Simulation summary

Q: What does SCAN0 give for Mg1 O8 Sn1 Sr1 Ti2 [Cm, No. 8]?
A: The calculated band gap is 5.7 eV.